Calculated properties

| formula | space group | case | method | remark | result | measured |
|---|---|---|---|---|---|---|
| ScInN2 | No. 65 | 1 + 1 superlattice | DFT-LDA | - | formation energy -1.03 eV per atom | - |
| HfZrN | No. 10 | - | HSE06 hybrid DFT | - | calculated band gap 0.00 eV | - |
| indium monoselenide | No. 58 | - | HSE06 hybrid DFT | doubtful: it includes the strain energy of another functional's geometry | formation energy -0.59 eV per atom | InSe (phase not stated): formation enthalpy -28 kcal/mol (298 K) |
| Sb2S2Te | - | atomically thin sheet, two layers, turned 180°, S over S | r2SCAN+rVV10 | - | ionization energy 5.97 eV | - |
| zirconium germanate | No. 141 | - | GGA-PBEsol | - | static dielectric constant 14.7 | - |
| Mg2Cd2CoCu3 | P4/mmm | 2 + 2 superlattice | GGA-PBEsol | - | Poisson's ratio (Hill average) 0.341; longitudinal speed of sound in a polycrystal 4.360 km/s; transverse speed of sound in a polycrystal 2.144 km/s; elastic Debye temperature 291.5 K | - |
| HfZrTiN | No. 8 | 1 + 1 superlattice | GGA-PBEsol | - | density of states within about 0.4 eV of the Fermi level 0.740 states/eV per atom | - |
| CsAlBiH | No. 156 | - | DFT-LDA | - | hole mass (harmonic mean over directions) 0.130 m_e; shear modulus (Hill average) 17.57 GPa; Young's modulus (Hill average) 43.79 GPa; elastic constant C11 67.26 GPa; elastic constant C12 19.73 GPa; elastic constant C13 15.53 GPa | - |
| WPtRhCo | No. 40 | 1 + 1 superlattice | rev-vdW-DF2 | - | density of states within about 0.4 eV of the Fermi level 0.870 states/eV per atom; spin polarisation near the Fermi level -10.25 %; largest spin moment on one atom 0.800 μB | - |
| eta carbide (Fe2C) | - | - | vdW-DF | - | magnetic moment 1.02 μB per atom | Fe2C (ε): saturation moment per atom 1.15 μB |
| Nb6GeSb | No. 115 | 2 + 2 superlattice | r2SCAN meta-GGA | - | density of states within about 0.4 eV of the Fermi level 0.878 states/eV per atom | - |
| ScCu2Ag3 | No. 44 | - | MS-PBEl | - | calculated band gap 0.00 eV | - |
| cubic Laves phase HfCr2 | - | - | HISS | - | density of states within about 0.4 eV of the Fermi level 0.432 states/eV per atom; shear modulus (Hill average) 50.02 GPa; Young's modulus (Hill average) 139.7 GPa; elastic constant C11 258.4 GPa; elastic constant C12 206.9 GPa; elastic constant C44 77.83 GPa | - |
| HfZrNi2Au2Al2 | No. 156 | 3 + 3 superlattice | r2SCAN meta-GGA | - | formation energy -0.64 eV per atom | - |
| Cr3Sn | No. 194 | - | r2SCAN meta-GGA | - | formation energy 0.46 eV per atom | - |
| Co2TiSi2 | I4/mmm | - | r2SCAN meta-GGA | - | density 5.865 g/cm³; mean distance to the nearest neighbour 2.321 Å; lattice constant a 3.628 Å; lattice constant c 9.545 Å; mean distance from Ti to its 16 nearest neighbours 2.903 Å | - |